Simulation summary

Formula & Symmetry & System & Functional & γ$_{surf}$ [J/m²] \\
\hline
K2F & P63/mmc & (10-11) surface & DFT-r2SCAN & 0.04 \\